HSE06+D3 run on Be2Br3I (#8) finished: mean bond length between the Br site and its 2 nearest neighbours = 2.183 Å
rVV10 run on CdSbBr (#11) finished: mean bond length between the Br site and its 2 nearest neighbours = 2.821 Å
HSE06+D3 run on NbSe2Br2 (C2/m) finished: mean bond length between the Br site and its 2 nearest neighbours = 2.750 Å